DFT results

formula  space group  theory  remark  energy of formation [eV/atom]  experimental value
HgSCl  No. 11  LDA  doubtful: it includes the strain energy of another functional's geometry  -0.40  -
WHfSe4 (tungsten hafnium selenide)  No. 156  LDA  -  -0.76  -
Mg4GaSb (magnesium gallium antimonide)  No. 166  PET-OMAD-S (machine-learned potential)  -  -0.24  -
NaInPCl  No. 187  SevenNet-0 (machine-learned potential)  -  -0.48  -
alpha-quartz-type CO2  -  MS2  doubtful: it includes the strain energy of another functional's geometry  -0.73  -
Cd3SSeTe  No. 156  revPBE+D3  -  -0.53  -
ordered CsSnCl1.5Br1.5  No. 25  PET-MAD-S 1.6+D3(BJ) (machine-learned potential)  -  -1.62  -
ordered In0.5Ga0.5S  No. 123  r²SCAN+D3(BJ)  -  -0.54  -
intermetallic Ni3Au3Sn2  No. 166  AM05  doubtful: it includes the strain energy of another functional's geometry  0.00  -
Al3BN4  No. 215  PBE  -  -1.13  -
PbCaSn2O6 (lead calcium tin oxide)  No. 121  SCAN  doubtful: it includes the strain energy of another functional's geometry  -2.01  -
LiLaTi2O6 (lithium lanthanum titanium oxide)  No. 121  MACE-MPA-0 (machine-learned potential)  -  -3.16  -
TaCoNiSi2 (tantalum cobalt nickel silicide)  No. 119  r²SCAN+rVV10  -  -0.47  -
rock-salt PbSe  -  r²SCAN  doubtful: it includes the strain energy of another functional's geometry  -0.67  formation enthalpy -103 kJ/mol (cubic)
ordered In0.5Ga0.5O  No. 99  vdW-DF-C09  doubtful: it relaxed to a cell whose proportions differ from the given one's by over 8%  -1.15  -
ordered Ta0.5Nb0.5P  No. 25  LDA  -  -1.07  -
Ba2HfPbO6 (barium hafnium lead oxide)  No. 123  PBEsol  -  -2.65  -
L12 NiAu3  -  SevenNet-l3i5 (machine-learned potential)  -  0.07  -
CoPtGeSi  No. 31  PBEsol  -  -0.53  -
CoMnBO4  No. 14  PBE+U  -  -2.13  -
antiperovskite Ca3GeN  -  PBEsol  -  -0.79  -
YSc2InN4 (yttrium scandium indium nitride)  No. 119  PBEsol  -  -1.39  -
Pb2SnTi3O9 (lead tin titanium oxide)  No. 123  PBE  -  -2.27  -
ordered AlSb0.25As0.75  No. 215  PET-OMAD-S+D3(BJ) (machine-learned potential)  -  -0.25  -
Cu6Sb3As  R-3m  PBEsol  -  0.25  -
SnCd2SeTe2  No. 156  rev-vdW-DF2  -  -0.36  -
TiTa2Nb2N5 (titanium tantalum niobium nitride)  No. 139  PBEsol+SOC  doubtful: it includes the strain energy of another functional's geometry  -1.28  -
MgZn2Te3  P3m1  MACE-MPA-0 (machine-learned potential)  -  -0.62  -
ZrTaNb2N4  P3m1  rev-vdW-DF2  doubtful: it includes the strain energy of another functional's geometry  -1.40  -
LiMnOS  No. 156  r²SCAN  doubtful: it includes the strain energy of another functional's geometry  -1.34  -
Zr2NbN3 (zirconium niobium nitride)  No. 164  PBE  doubtful: it includes the strain energy of another functional's geometry  -1.50  -
Pb2ScTaO6 (lead scandium tantalum oxide)  No. 123  PBEsol  -  -2.41  -